Calculated properties

Task: estimate the WC result for FeAl2Si in P63/mmc, hexagonal.
Answer: cell volume per atom 13.2 A^3/atom

Q: What does r2SCANh give for Rb4Na2PAs in P-6m2, hexagonal?
A: The cell volume per atom is 34.8 A^3/atom.